First-principles data

Nb₂SeI₆ (space group P-1) by r2SCAN+rVV10 -> formation enthalpy -0.6 eV atom⁻¹
ordered Hg₀.₅Cd₁.₅SeI₂ (space group Pm) by HSE06 -> calculated direct gap Eg^dir 2.86 eV, theoretical density 4.71 g/cm³, E_compound − E_competing phases 42 meV per atom
LiPN₂ (space group I-42d) by r2SCAN -> theoretical density 2.93 g/cm³
GeTa₂MoO₁₀ (space group Cm) by r2SCAN -> net magnetic moment μ 0.0 μB/atom
Zr2CrCd3 (space group Pc) by PBE -> volume 22 Å3/atom
Mg₄VO₅ (space group I4/m) by r2SCAN -> largest local moment 2.17 μB, spontaneous magnetization 0.00 T, energy of the lowest non-ferromagnetic order relative to the ferromagnetic state -52 meV per magnetic atom
NaEuGdF₆ (space group P3) by PBE -> formation enthalpy -3.7 eV atom⁻¹
NbI₂Br₂ (space group C2/m) by r2SCAN -> net magnetic moment μ 0.0 μB/atom